DFT results

crystal, symmetry, system, method, remark, surface energy [J/m2]
LiMgPtSb, F-43m, (110) surface, r2SCAN+rVV10, -, 0.6
K2Ta3Se6, No. 189, (0001) surface, PBE, -, 0.3
LiMgPd, No. 55, "(010) surface, alternate slab termination", r2SCAN, -, 1.0
Cs2YbI2Br2, No. 139, (001) surface, r2SCAN+rVV10, -, 0.1
RbTa2Se4, No. 187, (0001) surface, PBE, -, 0.2
TlScSe2, R-3m, "(0001) surface, another cut", r2SCAN+rVV10, may be polar, 0.8
LiMgRuGe, No. 216, (331) surface, r2SCAN, -, 0.9
LuTaOs2, No. 225, (331) surface, r2SCAN, -, 2.8
tetragonal PtO, -, (110) surface, r2SCAN+rVV10, -, 1.7
CaIr2Ge2, No. 139, (001) surface, r2SCAN+rVV10, -, 1.2
Ra2RuH6, P63mc, (10-11) surface, r2SCAN+rVV10, -, 0.8
LiYGa4, No. 187, (10-12) surface, PBE, -, 0.9
YAc3, No. 221, (110) surface, PBE, -, 0.8
Ta2Be, No. 140, (101) surface, r2SCAN, -, 3.0
Sr2ZrO4, Cmce, (111) surface, r2SCAN+rVV10, -, 1.2
NaPaIr2, Fm-3m, (331) surface, r2SCAN, -, 1.0
RaPaN2, No. 166, (0001) surface, r2SCAN, -, 0.5
CdSb2O6, No. 163, (10-10) surface, r2SCAN+rVV10, -, 1.7
BaCuP, P63/mmc, (10-11) surface, PBE, -, 0.7
ZrOs, Pm-3m, (110) surface, PBE, -, 2.3
ThTc2Si2, No. 139, "(001) surface, alternate slab termination", r2SCAN, -, 1.6
La2SbO2, No. 139, (101) surface, r2SCAN+rVV10, -, 0.9
ReOs, No. 51, (100) surface, PBE, -, 2.9
ThAuSi, No. 187, (20-21) surface, PBE, -, 1.4
LaZr2W3Os3, No. 164, (0001) surface, r2SCAN, -, 1.5
YTaON2, No. 9, (010) surface, r2SCAN, -, 1.6
Na3RhF6, No. 14, "(10-1) surface, alternate slab termination", r2SCAN+rVV10, perhaps lowered by a distortion, 1.0
Ca2Pt3Ga, No. 166, (01-12) surface, r2SCAN, -, 1.2
Cs2Lu6In9, No. 65, "(001) surface, alternate slab termination", PBE, -, 0.3
Ca6GaSbO2, No. 225, (211) surface, r2SCAN, -, 0.9
Mg2Ni5B2, R-3m, "(10-11) surface, no spin", r2SCAN, -, 1.9
SrAu2, No. 74, (121) surface, PBE, -, 0.5